Calculated properties

monoclinic HfO$_2$, F–C defect pair ($\mathrm{F_{O}}$–$\mathrm{C_{O}}$), charge +2, spin 1/2, on the O site with 3 Hf at a mean 2.08 Å and the O site with 3 Hf at a mean 2.08 Å, about C1 symmetry, nucleus: O with 4 Hf at 2.12 to 2.25 Å, 3.19 Å from the atom with the most spin / PBEsol on HSE06 geometries / ¹⁷O A$_{iso}$ -5.54 MHz / ¹⁷O dipolar hyperfine coupling T (A∥ = a$_{iso}$ + 2T) -2.26 MHz / ¹⁷O NQCC -0.84 MHz / atomic spin population (Voronoi partitioning) 0.020 electrons
alpha-quartz O$_2$Si (P3$_2$21, no. 154), C in an interstitial position, charge +1, spin 1/2, about C1 symmetry, nucleus: O with 2 Si at 1.58 to 1.63 Å, 3.57 Å from the atom with the most spin / PBEsol on HSE06 geometries (remark: a lower, rearranged state exists) / ¹⁷O A$_{iso}$ -7.08 MHz / ¹⁷O dipolar hyperfine coupling T (A∥ = a$_{iso}$ + 2T) -5.51 MHz / ¹⁷O NQCC -4.95 MHz / atomic spin population (Voronoi partitioning) 0.031 electrons